1. Bi6Mn5Lu (R-3): r2SCAN density 9.19 g/cm³, cohesive energy 2.98 eV/atom, states at Fermi level 0.334 per eV per atom
2. Li9BN4 (C2/m): r2SCAN density 1.60 g/cm³, energy above competing phases 34 meV/atom, cohesive energy 3.46 eV/atom